When Ba1 In2 O4 (P2_1/m, monoclinic) is calculated with r2SCAN meta-GGA, the threshold energy for strong absorption (10 per micrometer) is 3.920 eV, the reflectance at 589 nm is 11.61 %, the n(589 nm) is 2.034, the 589 nm extinction coefficient is 0.000, the n(193 nm) is 2.045 and the 193 nm extinction coefficient is 0.604.
We ran SCAN0 on ordered Mg0.8Zn0.2S0.2Te0.4Se0.4 (P1, triclinic) and found that its threshold energy for strong absorption (10 per micrometer) is 4.958 eV, its reflectance at 589 nm is 13.81 %, its n(589 nm) is 2.183, its 589 nm extinction coefficient is 0.000, its n(193 nm) is 3.228 and its 193 nm extinction coefficient is 1.330.
We ran HSE06 hybrid DFT on Cr1 In1 O6 Sc1 (Fmm2, orthorhombic) and found that its threshold energy for strong absorption (10 per micrometer) is 3.689 eV, its reflectance at 589 nm is 16.45 %, its n(589 nm) is 2.365, its 589 nm extinction coefficient is 0.000, its n(193 nm) is 2.146 and its 193 nm extinction coefficient is 1.088.
When Zr2TiPtS8 (P2/m) is calculated with HSE06+D3, the threshold energy for strong absorption (10 per micrometer) is 1.895 eV, the reflectance at 589 nm is 32.39 %, the n(589 nm) is 3.477, the 589 nm extinction coefficient is 0.727, the n(193 nm) is 2.168 and the 193 nm extinction coefficient is 1.395.
We ran HSE06 hybrid DFT on Sn2Ge3STe4 (Cm) and found that its threshold energy for strong absorption (10 per micrometer) is 0.998 eV, its reflectance at 589 nm is 73.13 %, its n(589 nm) is 5.288, its 589 nm extinction coefficient is 6.259, its n(193 nm) is 1.224 and its 193 nm extinction coefficient is 2.311.
We ran r2SCAN meta-GGA on ordered NaSbSe1.5S0.5 (Pm, monoclinic) and found that its threshold energy for strong absorption (10 per micrometer) is 2.078 eV, its reflectance at 589 nm is 38.69 %, its n(589 nm) is 4.233, its 589 nm extinction coefficient is 0.480, its n(193 nm) is 0.615 and its 193 nm extinction coefficient is 1.695.
We ran r2SCAN meta-GGA on S1 Se3 Sn1 Zn2 (Cm, monoclinic) and found that its threshold energy for strong absorption (10 per micrometer) is 2.424 eV, its reflectance at 589 nm is 24.83 %, its n(589 nm) is 2.952, its 589 nm extinction coefficient is 0.299, its n(193 nm) is 2.298 and its 193 nm extinction coefficient is 1.838.
When Bi1 Li3 O4 (Fmmm, orthorhombic) is calculated with mBJ, the threshold energy for strong absorption (10 per micrometer) is 2.817 eV, the reflectance at 589 nm is 14.54 %, the n(589 nm) is 2.233, the 589 nm extinction coefficient is 0.000, the n(193 nm) is 1.745 and the 193 nm extinction coefficient is 0.936.
We ran r2SCAN meta-GGA on InAl4As2Sb3 (Cm) and found that its threshold energy for strong absorption (10 per micrometer) is 2.328 eV, its reflectance at 589 nm is 34.58 %, its n(589 nm) is 3.835, its 589 nm extinction coefficient is 0.271, its n(193 nm) is 0.993 and its 193 nm extinction coefficient is 2.384.
We ran PBEsol0 on ordered BeSiSb0.5As1.5 (C2, monoclinic) and found that its threshold energy for strong absorption (10 per micrometer) is 3.428 eV, its reflectance at 589 nm is 28.15 %, its n(589 nm) is 3.260, its 589 nm extinction coefficient is 0.005, its n(193 nm) is 2.193 and its 193 nm extinction coefficient is 3.173.
When scandium tantalate (Pnc2, orthorhombic) is calculated with BEEF-vdW, the threshold energy for strong absorption (10 per micrometer) is 4.240 eV, the reflectance at 589 nm is 16.72 %, the n(589 nm) is 2.384, the 589 nm extinction coefficient is 0.000, the n(193 nm) is 1.909 and the 193 nm extinction coefficient is 1.677.
We ran DFT (PBEsol) on In substituting for Ga (site 3 of 3) in Ga5AlN5As (P3) (6.67% In) and found that its threshold energy for strong absorption (10 per micrometer) is 2.984 eV, its reflectance at 589 nm is 24.30 %, its n(589 nm) is 2.938, its 589 nm extinction coefficient is 0.130, its n(193 nm) is 2.388 and its 193 nm extinction coefficient is 1.781.